CoTi₂Si₂ [P4/mbm], neutral V_Ti center, relative to the pure elements, supercell of 30 atoms; PBEsol; E_form 3.3 eV
Li₂InSbSe₄ [I-4m2], (100) surface, 8.4 Å thin film; r2SCAN; mean NN distance 2.658 Å; film thickness (nucleus to nucleus) 6.021 Å; separation of the closest pair of atoms 2.579 Å